First-principles data

CoZr₂Sc [P4mm] was studied in r2SCAN, where its volume equals 20.1 Å^3/atom.